[r2SCAN with HSE06's shift] a-Hf0.52Y0.33Sc0.15O1.76 (remark: a learned potential made the glass): calculated optical band gap (Tauc) = 5.48 eV, index of refraction (n) for 633 nm light = 2.059